DFT results

## LaSeO<sub>3</sub>Cl (Pnma, no. 62)
r2SCAN meta-GGA results
CBM effective mass: 5.60 m_0

## Y<sub>2</sub>SiO<sub>4</sub>S (Pbcm, no. 57)
r2SCAN meta-GGA results
average net Bader charge per Y atom: 2.23 e
average net Bader charge per Si atom: 3.30 e
average net Bader charge per O atom: -1.61 e
average net Bader charge per S atom: -1.35 e

## BiGa<sub>2</sub>As (P-4m2, no. 115)
r2SCAN+rVV10 results
heat of formation: -0.15 eV per atom

## Y<sub>3</sub>SbTe<sub>2</sub> (Immm, no. 71)
r2SCAN+rVV10 results
hyperbolic bandwidth: 0.00 eV
mean imaginary part of the interband dielectric function from 800 to 2500 nm: 3.4

## NiMgY<sub>3</sub> (P2<sub>1</sub>/m, no. 11)
r2SCAN meta-GGA results
Ni NQCC (absolute value): 34.3 MHz
highest NQR transition frequency for Ni: 18.1 MHz

## C9H10HoN3O9 (P-1)
r2SCAN+rVV10 results
second-order elastic constant C<sub>44</sub>: 14.9 GPa
second-order elastic constant C<sub>55</sub>: 15.7 GPa
second-order elastic constant C<sub>66</sub>: 19.9 GPa
second-order elastic constant C<sub>14</sub>: 5.1 GPa
second-order elastic constant C<sub>15</sub>: -7.4 GPa
second-order elastic constant C<sub>16</sub>: 15.1 GPa

## In<sub>3</sub>Ti<sub>2</sub>Zr<sub>4</sub>C<sub>3</sub> (C2/c, no. 15)
r2SCAN meta-GGA results
d<sub>NN</sub>(Ti–C): 2.15 Å
d<sub>NN</sub>(Zr–C): 2.27 Å
In–In nearest-neighbor distance: 3.09 Å

## Ga<sub>4</sub>AuPd<sub>3</sub>Sr<sub>2</sub> (P-4m2, no. 115)
r2SCAN meta-GGA results
Ga 4p PDOS per atom integrated over occupied states: 2.3
occupied Ga 4p band centre relative to E<sub>F</sub>: -2.74 eV

## Ir<sub>2</sub>RhCaB<sub>2</sub> (Cmmm, no. 65)
r2SCAN meta-GGA results
calculated E<sub>g</sub>^SOC: 0.00 eV

## Mn<sub>7</sub>SbO<sub>12</sub>As (Imma, no. 74)
HSE06 hybrid DFT results
size of the largest magnetic moment inside any manganese atomic sphere: 4.23 μ_B

## NiCsO<sub>2</sub> (C2/m, no. 12)
r2SCAN+U results
Cs 5p PDOS per atom integrated over occupied states: 5.9
occupied Cs 5p band center relative to the valence band maximum: -7.23 eV
Ni 3d PDOS per atom integrated over occupied states: 8.1
occupied Ni 3d band center relative to the valence band maximum: -2.96 eV
O 2p PDOS per atom integrated over occupied states: 5.0
occupied O 2p band center relative to the valence band maximum: -2.15 eV

## CrScNaCl<sub>6</sub> (C2/c, no. 15)
r2SCAN+U+rVV10 results
Sc 3d PDOS per atom integrated over occupied states: 1.5
Cr 3d PDOS per atom integrated over occupied states: 4.6
occupied Cr 3d band center relative to the valence band maximum: -2.05 eV
Cl 3p PDOS per atom integrated over occupied states: 5.5
occupied Cl 3p band center relative to the valence band maximum: -3.87 eV

## InZnAg<sub>2</sub>Sr (Imm2, no. 44)
r2SCAN meta-GGA results
CIELAB lightness L*: 90
a* value: -1
b* coordinate in CIELAB colour space: 5
C*<sub>ab</sub>: 6

## Sr<sub>3</sub>As<sub>2</sub>F (C2/c, no. 15)
r2SCAN+rVV10 shifted to the HSE06 gap results
static refractive index n(0): 2.53
optical dielectric constant: 6.41
refractive index at a wavelength of 589 nm: 2.89
long-wavelength birefringence: 0.209
optical anisotropy Δn (589 nm): 0.640
direct-transition absorption onset at α = 1 × 10⁴ cm⁻¹: 1.67 eV

## Y2RuB10 (Pbam)
r2SCAN meta-GGA results
zz component of the Y electric-field-gradient tensor in its principal axis system: 4.54 ×10²¹ V/m²
asymmetry parameter η of the Y EFG tensor: 0.19
zz component of the Ru electric-field-gradient tensor in its principal axis system: -3.89 ×10²¹ V/m²
asymmetry parameter η of the Ru EFG tensor: 0.94
Ru NQCC (absolute value): 43.3 MHz
highest NQR transition frequency for Ru: 11.5 MHz

## Al<sub>3</sub>Sc<sub>3</sub>C<sub>2</sub>O<sub>5</sub> (P6<sub>3</sub>/mmc, no. 194)
r2SCAN meta-GGA results
energy separation between the two highest valence bands: 0.00 eV

## CoVTa (Imma, no. 74)
r2SCAN meta-GGA results
abs(m<sub>spin</sub>) on Co (SOC): 0.71 μ_B

## Zn<sub>8</sub>AuIr<sub>2</sub> (Cmmm, no. 65)
r2SCAN meta-GGA results
heat of formation: -0.19 eV per atom

## TcC<sub>5</sub>O<sub>5</sub>Br (Pnma, no. 62)
r2SCAN+rVV10 results
Tc 4d PDOS per atom integrated over occupied states: 6.0
occupied Tc 4d band center relative to the valence band maximum: -2.75 eV
C 2p PDOS per atom integrated over occupied states: 2.1
occupied C 2p band center relative to the valence band maximum: -6.09 eV
O 2p PDOS per atom integrated over occupied states: 4.3
occupied O 2p band center relative to the valence band maximum: -6.54 eV

## V<sub>2</sub>SrF<sub>12</sub> (P-4m2, no. 115)
r2SCAN+rVV10 shifted to the HSE06 gap results
static refractive index n(0): 1.65
optical dielectric constant: 2.71
refractive index at a wavelength of 589 nm: 1.68
long-wavelength birefringence: 0.030
optical anisotropy Δn (589 nm): 0.036
Abbe coefficient: 26

## Pd<sub>3</sub>FeTi<sub>4</sub> (P4/mmm, no. 123)
r2SCAN meta-GGA results
heat of formation: -0.46 eV per atom

## IrLaAs (P6<sub>3</sub>/mmc, no. 194)
r2SCAN meta-GGA results
wavelength of the dip in reflectivity: 490 nm
reflectance at the dip minimum: 38 %

## CaSeO<sub>4</sub> (Cmcm, no. 63)
r2SCAN meta-GGA results
hole effective mass along a: 1.9 m_0
m*<sub>h</sub>,b: 4.5 m_0
hole eff. mass (c direction): 9.8 m_0

## Au<sub>3</sub>La<sub>2</sub>Ge (Fmmm, no. 69)
r2SCAN meta-GGA results
Ge 4s PDOS per atom integrated over occupied states: 1.5
occupied Ge 4s band centre relative to E<sub>F</sub>: -8.45 eV
Ge 4p PDOS per atom integrated over occupied states: 3.2
occupied Ge 4p band centre relative to E<sub>F</sub>: -2.33 eV